Computed values

Compound & System & Method & Remark & Unrelaxed removal energy of neutral HfCl (all atoms fixed) [eV] \\
\hline
chlorinated monoclinic HfO2(-111), with 2.3 terminal Cl and 6.9 bridging Cl per nm² & recoil ejection of HfCl from the surface, kick along the outward normal to the group HfCl as a whole, which has 5 Hf-O and 1 Hf-Cl bonds to the surface and whose Hf lies 2.30 Å below the highest atom, 1.31 nm² cell at 0 K & DFT (r2SCAN) & not checked against measurements & 19.43 \\